Computed values

With RPBE, we obtain for a Si dangling bond (backed by three C) near the interface of SiO2 on the polar faces of 4H-SiC (0.8 Å into the 4H-SiC from interface 1, the Si face, (0001), of 4H-SiC against SiO2, total charge 0, reaction: Si• + H2S → Si-SH + H) (remark: one path at one site in one model; not checked against measurements) an initial-state energy on the reaction path, measured from the bare neutral dangling bond and isolated H2S of 1.56 eV.